Simulation summary

crystal	space group	functional	energy below which phonons contribute half of the electrical resistivity at 77 K [meV]
La6Pd13Zn4	Im-3m	r2SCAN	9.5